DFT (r2SCAN) gives La₆CuAuAl₆Si₄ (No. 189) a formation energy from the elements of -0.63 eV atom⁻¹. hybrid DFT (HSE06) predicts that Li₄La₃SbO₈ (No. 107) has a formation energy from the elements of -2.48 eV atom⁻¹. DFT (LDA) gives Zr3S (I-4) (remark: doubtful: it includes the strain energy of another functional's geometry) a formation energy from the elements of -0.96 eV atom⁻¹. hybrid DFT (HSE06) predicts that Mg4NiRhCo2Sb4 (I222) (remark: doubtful: it includes the strain energy of another functional's geometry) has a formation energy from the elements of -0.47 eV atom⁻¹. DFT-PBEsol gives Ru₂Ir₂Co (No. 160) a formation energy from the elements of 0.06 eV atom⁻¹. PET-MAD-S 1.6 (machine-learned potential) predicts that BaScAuSe3 (P21/m) has a formation energy from the elements of -1.64 eV atom⁻¹. DFT-PBEsol gives Al2Si2O7 (C2/m) a formation energy from the elements of -2.90 eV atom⁻¹. As measured, Al2Si2O7 (metakaolinite) has a formation enthalpy of -3.125 eV/atom (298 K). DFT (r2SCAN) predicts that Ba2VSeS3 (P21) has a formation energy from the elements of -1.85 eV atom⁻¹. DFT-PBEsol predicts that Zr₄ZnSb (No. 124) has a formation energy from the elements of -0.39 eV atom⁻¹. hybrid DFT (HSE06) gives LaC8 (P6/mmm) (remark: doubtful: it includes the strain energy of another functional's geometry) a formation energy from the elements of -0.10 eV atom⁻¹. PET-MAD-S 1.6 (machine-learned potential) gives AuZn2Ga (P4/mmm) a formation energy from the elements of -0.09 eV atom⁻¹. DFT (r2SCAN) predicts that Y₂IrSi₂ (No. 12) has a formation energy from the elements of -1.05 eV atom⁻¹. rev-vdW-DF2 predicts that TiBi₂ (No. 70) (remark: doubtful: it includes the strain energy of another functional's geometry) has a formation energy from the elements of -0.09 eV atom⁻¹. r2SCAN+SOC predicts that Sc₃CAs (No. 63) (remark: doubtful: it includes the strain energy of another functional's geometry) has a formation energy from the elements of -1.06 eV atom⁻¹. PET-MAD-S 1.6+D3(BJ) (machine-learned potential) gives CaSb₂F₁₂ (No. 2) a formation energy from the elements of -2.86 eV atom⁻¹. hybrid DFT (HSE06) gives MgYPt₂ (No. 225) (remark: doubtful: it includes the strain energy of another functional's geometry) a formation energy from the elements of -1.12 eV atom⁻¹. hybrid DFT (HSE06) predicts that LaScGa₂ (No. 225) (remark: doubtful: it includes the strain energy of another functional's geometry) has a formation energy from the elements of -0.59 eV atom⁻¹. PBEsol+D3(BJ) predicts that Sr₃STeSe (No. 10) has a formation energy from the elements of -2.17 eV atom⁻¹. r2SCAN+rVV10 gives Ba₂In₂O₅ (barium indate) (No. 123) a formation energy from the elements of -2.34 eV atom⁻¹. DFT (LDA) predicts that Co₆BSi₂ (No. 189) (remark: doubtful) has a formation energy from the elements of -0.43 eV atom⁻¹. DFT-PBEsol predicts that Au₂Cu₂SnSb (No. 107) has a formation energy from the elements of -0.08 eV atom⁻¹. DFT (LDA) gives Cu₄Zn₂Si₂Te₇Se (No. 1) (remark: doubtful: it includes the strain energy of another functional's geometry) a formation energy from the elements of -0.02 eV atom⁻¹. r2SCAN+D3(BJ) predicts that a sheet of WReSe4 (Pmmn) (1 layer) has a formation energy from the elements of -0.30 eV atom⁻¹. hybrid DFT (HSE06) gives PtSnTe (Pca21) (remark: doubtful: it includes the strain energy of another functional's geometry) a formation energy from the elements of -0.65 eV atom⁻¹. DFT-PBEsol predicts that RbCdBiBr₅Cl (No. 1) has a formation energy from the elements of -1.19 eV atom⁻¹. PET-OMat-S (machine-learned potential) gives Pb₄Sn₄S₄TeSe₃ (No. 8) a formation energy from the elements of -0.46 eV atom⁻¹. DFT-PBEsol gives TaCo6Si6 (P6/mmm) a formation energy from the elements of -0.61 eV atom⁻¹. r2SCAN+SOC gives InAl4As4Sb (R3m) (remark: doubtful: it includes the strain energy of another functional's geometry) a formation energy from the elements of -0.48 eV atom⁻¹. DFT-PBEsol gives Na₄Y₂ScInSe₈ (No. 12) a formation energy from the elements of -1.43 eV atom⁻¹. hybrid DFT (HSE06) predicts that MgHg₅SeTe₅ (No. 8) has a formation energy from the elements of -0.42 eV atom⁻¹. PET-OMat-S (machine-learned potential) predicts that HfNi₂Si₂ (No. 139) has a formation energy from the elements of -0.76 eV atom⁻¹. PET-OMat-S (machine-learned potential) gives Sr₂Au₄InSi₃ (No. 115) a formation energy from the elements of -0.49 eV atom⁻¹.